RaAgSF (P4/nmm) | HISS | elastic stiffness constant C13 41.87 GPa | elastic stiffness constant C33 70.74 GPa | elastic stiffness constant C44 31.19 GPa | isotropic Poisson ratio (VRH) 0.297 | longitudinal acoustic velocity (polycrystalline average) 3.516 km s⁻¹ | vt (polycrystal) 1.888 km s⁻¹
15R-ZnS (R3m) | HSEsol (remark: doubtful: a label or description may not fit the structure that was computed) | calculated lowest direct bandgap 3.282 eV [observed: ZnS (sphalerite, F-43m): band gap = 3.67 eV]
Na2H2S (C2/c) | PET-MAD-S 1.6 (machine-learned potential) | E_form -0.7 eV per atom
AgCuHgSnS4 (I-4), +0.5% equibiaxial strain in (100) | DFT (r2SCAN) | lowest optical phonon frequency at Γ (imaginary shown as negative) 32.27 cm⁻¹